DFT results

r2SCAN+D3(BJ) run on CdVBr4 (C2/m, monoclinic), 120° spiral spin structure finished: net spin moment = 0.00 μB/atom